Simulation summary

[HSE] hexagonal lanthanum oxide (#164), Si-O pair (Si(La)–O(i)), charge +2, spin 1/2, about Cs symmetry, nucleus: La with 7 O at 2.31 to 2.73 Å, 3.3 Å from the atom with the most spin, mean of 2 alike (remark: the isotropic part lacks core polarization): isotropic hyperfine constant a_iso of ¹³⁹La = 0.13 MHz, lanthanum-139 axial hyperfine parameter b (with A∥ = a + 2b) = 3.39 MHz